Calculated properties

BaCu$_{2}$InS$_{4}$ (space group I$\bar{4}$2m) was studied in r2SCAN, where its average net Bader charge per Ba atom equals 1.49 e, its average net Bader charge per Cu atom equals 0.60 e, its average net Bader charge per In atom equals 1.33 e and its average net Bader charge per S atom equals -1.00 e.
Cs$_{6}$PdSb$_{2}$ (space group R$\bar{3}$m) was studied in r²SCAN+rVV10, where its density of states at the Fermi level with spin-orbit coupling equals 0.04 per eV per atom.
Within HSE06, Ti$_{2}$Pt$_{2}$GaBi (space group I$\bar{4}$2d) is found to have a calculated bandgap energy of 1.2 eV.
Within r2SCAN, Nb$_{6}$VPd (space group I4/mmm) is found to have an average net Bader charge per Nb atom of 0.19 e, an average net Bader charge per V atom of 0.24 e and an average net Bader charge per Pd atom of -1.39 e.